Crystal & Space group & System & Functional & Remark & Overall reaction energy per removed atom [eV] \\
\hline
GaF3(01-12) with one added GaF3 unit & - & reaction Ga* + 3 F* + SiBr4(g) → GaF2Br(g) + SiFBr3(g) at the added Ga atom (originally bonded to 6 F), 2.01 nm² cell & rev-vdW-DF2//r2SCAN+rVV10 & r2SCAN+rVV10 missed its lab check on which materials etch & 1.12 \\
SnF4 surface with (001) orientation & - & reaction Sn* + 4 F* + 4 CH3SH(g) → Sn vacancy + Sn(SCH3)4(g) + 4 HF(g) at a top Sn atom (originally bonded to 6 F), simulation cell with a 1.65 nm² cross-section parallel to the surface & rev-vdW-DF2//r2SCAN+rVV10 & r2SCAN+rVV10 missed its lab check on which materials etch & 2.55 \\
InF3 surface with (01-12) orientation & - & reaction In* + 3 F* + 2 CH3SH(g) → In vacancy + InF(SCH3)2(g) + 2 HF(g) at a top In atom (originally bonded to 6 F), simulation cell with a 1.17 nm² cross-section parallel to the surface & HSE06-D3(BJ)//r2SCAN+rVV10 & r2SCAN+rVV10 missed its lab check on which materials etch & 3.83 \\
CuBr (bulk) & F-43m & etch reaction CuBr(s) + CO(g) → CuBr(CO)(g) & RPBE//r2SCAN+rVV10 & only r2SCAN+rVV10 has a lab check's verdict & -0.52 \\